First-principles data

Formula  Space group  Case  Theory  Remark  Surface formation energy [J m⁻²]
tetragonal BaAu2BiSb  P4/nmm, tetragonal  (100) slab, 9.9 Å thin film  DFT-LDA  -  0.79
tetragonal Ti4WCo3  P4/mmm, tetragonal  (110) slab, 4.3 Å thin film  HSE06 hybrid DFT  doubtful: it includes the strain energy of another functional's geometry  2.19
PtCu6  R-3m  (10-11) surface, 10.4 Å film  MEAM (force field)  -  1.23
orthorhombic HfTi2GeO8  Immm, orthorhombic  (001) slab, 9.8 Å thin film  HSE06 hybrid DFT  -  0.80
tetragonal Ti2TaMn  P4/mmm, tetragonal  (110) slab, 8.4 Å thin film  r2SCAN meta-GGA  -  2.40
tetragonal Sc2ZrPd3  P4/mmm, tetragonal  (110) slab, 9.1 Å thin film  HSE06 hybrid DFT  doubtful: it includes the strain energy of another functional's geometry  1.22
rhombohedral CoCu2Al  R3m, rhombohedral  (11-20) slab, 6.5 Å thin film  PET-OMat-S (machine-learned potential)  -  1.55
Cu3BiSe4  Pmn21  (110) surface, 10.4 Å film  r²SCAN+D3(BJ)+SOC  doubtful: it includes the strain energy of another functional's geometry  0.44